Mg2NbIr5B2 (P4/mbm) by r2SCAN meta-GGA → field gradient Vzz (B) 0.15 ×10²¹ V/m², field gradient's asymmetry (B) 0.05, quadrupole coupling size (B) 0.149 MHz, highest NQR line (B) 0.075 MHz
orthorhombic Fe2 Pd3 Pt2 (Cmmm, no. 65) by r2SCAN meta-GGA → field gradient Vzz (Pt) 6.68 ×10²¹ V/m², field gradient's asymmetry (Pt) 0.81
hexagonal Fr1 Ga1 Ge1 (P-6m2, no. 187) by r2SCAN meta-GGA → field gradient Vzz (Ge) 1.16 ×10²¹ V/m², quadrupole coupling size (Ge) 5.51 MHz, highest NQR line (Ge) 0.918 MHz
rhombohedral Hg1 O2 Zn1 (R-3m, no. 166) by r2SCAN meta-GGA → field gradient Vzz (Hg) -76.0 ×10²¹ V/m², field gradient's asymmetry (Hg) 0.00, quadrupole coupling size (Hg) 711 MHz, highest NQR line (Hg) 355 MHz
rhombohedral Ir3 K4 Rh1 Se8 (R-3m, no. 166) by r2SCAN meta-GGA → field gradient Vzz (Ir) 8.67 ×10²¹ V/m², field gradient's asymmetry (Ir) 0.19, quadrupole coupling size (Ir) 171 MHz, highest NQR line (Ir) 86.1 MHz
tetragonal Pd1 Pt1 V2 (P4/mmm, no. 123) by r2SCAN meta-GGA → field gradient Vzz (Pt) -0.66 ×10²¹ V/m², field gradient's asymmetry (Pt) 0.00
rhombohedral Au1 Mg4 Pd1 Rh2 (R-3m, no. 166) by r2SCAN meta-GGA → field gradient Vzz (Au) 1.03 ×10²¹ V/m², field gradient's asymmetry (Au) 0.00, quadrupole coupling size (Au) 13.6 MHz, highest NQR line (Au) 6.81 MHz
NaAuBr4 (P21/c) by r2SCAN+rVV10 → field gradient Vzz (Au) -0.75 ×10²¹ V/m², field gradient's asymmetry (Au) 0.85
cubic Eu1 Os4 Sb12 (Im-3, no. 204) by r2SCAN+rVV10 → field gradient Vzz (Os) 13.6 ×10²¹ V/m², field gradient's asymmetry (Os) 0.00, quadrupole coupling size (Os) 283 MHz, highest NQR line (Os) 141 MHz
hexagonal Al9 Pt1 Sr1 (P6_3/mmc, no. 194) by r2SCAN meta-GGA → field gradient Vzz (Pt) -5.22 ×10²¹ V/m², field gradient's asymmetry (Pt) 0.00
tetragonal Au2 Ca2 In1 (P4/mbm, no. 127) by r2SCAN meta-GGA → field gradient Vzz (Au) 24.8 ×10²¹ V/m², field gradient's asymmetry (Au) 0.30
monoclinic Au1 Ca6 N1 Pd2 (P2_1/c, no. 14) by r2SCAN meta-GGA → field gradient Vzz (Au) -6.01 ×10²¹ V/m², field gradient's asymmetry (Au) 0.15, quadrupole coupling size (Au) 79.5 MHz, highest NQR line (Au) 39.9 MHz